Ba2HfPbO6 (P4/mmm), +3% biaxial strain in the (001) plane, other dimensions held; PET-MAD-S 1.6+D3(BJ) (machine-learned potential); ΔE vs. the undeformed cell: 27.65 meV atom⁻¹; average in-plane stress (σ_xx + σ_yy)/2 (tensile > 0): 9.042 GPa
orthorhombic TaW3Si8 (Pmmm), (001) plane strained biaxially by +3%, remaining dimensions unchanged; SevenNet-l3i5 (machine-learned potential); ΔE vs. the undeformed cell: 35.76 meV atom⁻¹; average in-plane stress (σ_xx + σ_yy)/2 (tensile > 0): 12.85 GPa
PdPtSe2S2, sheet, +2.25% uniaxial strain along a shortest lattice vector; GGA-PBE; ΔE vs. the undeformed cell: 3.930 meV atom⁻¹; 2D uniaxial stress σ (positive in tension): 1.152 N/m
hexagonal WMo2N3 (P-6m2), -2% (11-20) biaxial strain; PET-OMat-S (machine-learned potential); ΔE vs. the undeformed cell: 16.62 meV atom⁻¹; average in-plane stress (σ_xx + σ_yy)/2 (tensile > 0): -13.26 GPa
rhombohedral MoTeSe (R3m), (0001) plane strained biaxially by +3%, remaining dimensions unchanged; optB88-vdW; ΔE vs. the undeformed cell: 22.53 meV atom⁻¹; average in-plane stress (σ_xx + σ_yy)/2 (tensile > 0): 4.705 GPa
niobium diselenide, atomically thin sheet, under an in-plane biaxial strain of +1.2%; PET-MAD-S 1.6 (machine-learned potential); ΔE vs. the undeformed cell: 2.970 meV atom⁻¹; mean in-plane 2D stress (positive = tensile): 1.108 N/m
monoclinic Al2Ga2P3As (Pm), uniaxial strain ∥ [100]: +1.6%; PET-OMAD-S (machine-learned potential); ΔE vs. the undeformed cell: 2.353 meV atom⁻¹; uniaxial stress (+ tensile, − compressive): 2.247 GPa
rhombohedral PbSi5N8 (R-3m), -0.75% (0001) biaxial strain; SevenNet-l3i5 (machine-learned potential); ΔE vs. the undeformed cell: 1.938 meV atom⁻¹; average in-plane stress (σ_xx + σ_yy)/2 (tensile > 0): -4.360 GPa
monoclinic LiSbS2 (C2/c), uniaxially strained by +1.6% along [010], zero transverse strain; GGA-PBEsol; ΔE vs. the undeformed cell: 0.797 meV atom⁻¹; uniaxial stress (+ tensile, − compressive): 0.961 GPa
monoclinic PtPdNi2Ge4 (Pm), uniaxial strain ∥ [001]: -3%; MACE-MPA-0 (machine-learned potential); ΔE vs. the undeformed cell: 3.783 meV atom⁻¹; uniaxial stress (+ tensile, − compressive): -2.590 GPa
monoclinic TaW4 (C2/m), (001) plane strained biaxially by +2.4%, remaining dimensions unchanged; EAM (force field); ΔE vs. the undeformed cell: 35.83 meV atom⁻¹; average in-plane stress (σ_xx + σ_yy)/2 (tensile > 0): 13.93 GPa
w-boron nitride, uniaxial strain ∥ [11-20]: -2%; GGA-PBEsol; ΔE vs. the undeformed cell: 7.164 meV atom⁻¹; uniaxial stress (+ tensile, − compressive): -19.53 GPa
monoclinic TaW7 (P2/m), uniaxial strain ∥ [001]: -1.5%; EAM (force field); ΔE vs. the undeformed cell: 4.276 meV atom⁻¹; uniaxial stress (+ tensile, − compressive): -5.695 GPa
Ga5AlN6 (Cm), -3.6% uniaxial strain along [010]; GFN1-xTB (tight binding); ΔE vs. the undeformed cell: 7.791 meV atom⁻¹; uniaxial stress (+ tensile, − compressive): -5.376 GPa
In4Al2As5Sb (Cm), +1% biaxial strain in the (100) plane; GGA-PBEsol; ΔE vs. the undeformed cell: 1.673 meV atom⁻¹; average in-plane stress (σ_xx + σ_yy)/2 (tensile > 0): 1.128 GPa
NaH (Fm-3m), -1.2% uniaxial strain along [001]; GGA-PBEsol; ΔE vs. the undeformed cell: 0.304 meV atom⁻¹; uniaxial stress (+ tensile, − compressive): -0.539 GPa